the aqueous equilibrium [HfCl3(OH)(H2O)2] + Cl⁻ + H⁺ ⇌ [HfCl4(H2O)2] + H2O
functional: DLPNO-CCSD(T)/CBS//B3LYP-D4 plus ωB97M-V/SMD solvation with no outer waters and a literature proton hydration energy
remark: not checked against measurements, and ωB97M-V/SMD's mean absolute error on binding constants is 8.1 log units
log10 of the equilibrium constant at 25 °C: 5.3

inward transport of boron atoms at the (111)-oriented copper surface, 2.0 B atoms/nm², from its most stable site on the surface to that up to 2.15 Å deep
functional: RPBE + harmonic transition-state theory on rescaled rev-vdW-DF2 geometries and vibrations
remark: not checked against measurements
log10 of the rate constant in s⁻¹ (200 °C): 10.8
log10 of the rate constant in s⁻¹ (300 °C): 11.1
log10 of the rate constant in s⁻¹ (400 °C): 11.4

diamond cubic Si [Fd-3m], interstitial Cl, charge +1
functional: r2SCAN
remark: such values missed their lab check; one k-point can split like atoms by about 0.3 eV; the frozen core may make Si's shifts 10 to 20% too large
initial-state Si 2p binding-energy shift from the perfect crystal (mean over 2 atoms 2.1 Å from the defect's centre): 1.04 eV
initial-state Si 2p binding-energy shift from the perfect crystal (mean over 2 atoms 2.8 Å from the defect's centre): 0.36 eV
initial-state Si 2p binding-energy shift from the perfect crystal (one atom 3.2 Å from the defect's centre, the lower in value of 2 sorts there): 0.29 eV
initial-state Si 2p binding-energy shift from the perfect crystal (one atom 3.2 Å from the defect's centre, the higher in value of 2 sorts there): 0.38 eV
initial-state Si 2p binding-energy shift from the perfect crystal (one atom 3.3 Å from the defect's centre, the lower in value of 2 sorts there): 0.30 eV
initial-state Si 2p binding-energy shift from the perfect crystal (one atom 3.3 Å from the defect's centre, the higher in value of 2 sorts there): 0.38 eV

methylated silica glass (SiCOH) with three Si atoms for every two methyl groups (simulation cell Si₂₇C₁₈O₄₅H₅₄), one Xe atom, at one cell's bottleneck, centred 1.54 Å from the nearest atom of the undisturbed glass, closest contact Xe to H 2.90 Å
functional: transition-state theory on r2SCAN+rVV10
remark: not checked against measurements; the glass is a bond-switching model; uncertain by an order of magnitude or more; a real film may be far more permeable
log10 of the permeability in mol/(m s Pa) (that cell's, dilute gas, 25 °C): -29.9
log10 of the permeability in mol/(m s Pa) (that cell's, dilute gas, 200 °C): -24.1
log10 of the permeability in mol/(m s Pa) (that cell's, dilute gas, 400 °C): -21.1

solid Ga(CH6N2)(Me)3 (CH6N2 has SMILES CNN), molecular crystal, space group P21/c, 4 formula units per primitive cell
functional: rev-vdW-DF2
remark: this method missed its lab check on differences between like compounds
change in zero-point energy on sublimation: -4.4 kJ/mol

interstitial H in amorphous InGaZnO4 of low density (5.24 g/cm³), 168-atom sample no. 8, Fermi level at the conduction band minimum, against ½H2
functional: HSE06 (relaxed in HSE06)
remark: a learned potential made the glass; not checked against measurements; includes a lasting rearrangement of the glass
formation energy at the most stable site (charge -1, as a hydroxyl beside two trapped electrons): 0.11 eV

amorphous Si₃N₄ surface with 4.3 NH₂ nm⁻² and 4.3 NH nm⁻², reaction Mo(CO)6 → MoC6O6(NH2)* (in which the surface's Si-N bond parts, with what it took from the surface in brackets) at a full inhibitor layer of CF3COOH (bound by CF3COOH + NH2* → C2O2F3* + NH3; 3.4 per nm²), less one molecule per cell,, 1.16 nm² cell
functional: ωB97M-V//r2SCAN+rVV10
remark: not checked against measurements; its edge-sharing tetrahedra may be unusually reactive; one patch of a glass that a learned potential made; the slab has a lower form
transition-state energy (relative to the separated reactants): 1.61 eV
activation barrier (from the adsorbed state): 2.33 eV
shift of the transition-state energy by the inhibitor (inhibited less uninhibited surface, each at its best site): 0.45 eV
reaction energy (from the separated reactants to the adsorbed products): -0.14 eV

NiCl₂(10-14) surface with one added formula unit of NiCl₂, reaction Ni(TMEDA)* + 2 Cl* → NiCl2(TMEDA)(g) (TMEDA = tetramethylethylenediamine) at the added Ni atom (originally bonded to 4 Cl), 1.44 nm² cell
functional: RPBE//r2SCAN+rVV10
remark: not checked against measurements
desorption energy of the etch product: -0.38 eV

Mo (110), bare, reaction Hf(OiPr)4 → Hf(OiPr)3* + OiPr* (Hf(OiPr)4 = tetraisopropoxohafnium), 1.54 nm² cell, gas at 10 Pa
functional: transition-state theory on optB88-vdW//r2SCAN+rVV10
remark: r2SCAN+rVV10 missed its lab check on sticking probabilities
log10 of the rate constant of the reaction from the adsorbed state in s⁻¹ (250 °C): 8.8

bare Ir(111), C atom (bonded to 3 H and C) of intact adsorbed (1,3-cyclohexadiene)(methylcyclopentadienyl)iridium, coverage 0.98 per nm²
functional: r2SCAN ΔSCF on r2SCAN+rVV10 geometries
remark: not checked against measurements; partly dissociated, with a bond stretched by over 18%
core-level C 1s binding-energy shift (relative to C bonded to 3 H and C in gaseous Ir(MeCp)(chd), after adding the adsorbate-free surface's work function): -0.41 eV
initial-state part of the C 1s shift (relative to C bonded to 3 H and C in gaseous Ir(MeCp)(chd), after adding the adsorbate-free surface's work function): 1.82 eV
final-state (screening) part of the C 1s shift (relative to C bonded to 3 H and C in gaseous Ir(MeCp)(chd), after adding the adsorbate-free surface's work function): -2.23 eV

Σ5 (210)[001] symmetric tilt grain boundary of Cu3Au-type Al₃Sc with substitutional Ag on Sc sites, 0.89 solute atoms per nm²
functional: PBEsol + Landauer transport
remark: the same calculation in r2SCAN missed its lab check on pure metals' clean boundaries; may not be converged
specific resistance added to the clean boundary's: 0.22 fΩ m²
specific resistance: 1.70 fΩ m²
mean electron reflection probability: 49.6 %
Landauer conductance per area: 0.2919 ×10¹⁵ S/m²

the asymmetric 45.0° grain boundary (4 -4 1)/(-1 -14 10) (Σ99) in fluorite CoSi2
functional: r2SCAN + Landauer transport
remark: this method missed its lab check on pure metals' clean boundaries
specific resistance: 2.24 fΩ m²
mean electron reflection probability (incident from the (4 -4 1) grain): 64.3 %
mean electron reflection probability (incident from the (-1 -14 10) grain): 64.1 %
Landauer conductance per area: 0.2867 ×10¹⁵ S/m²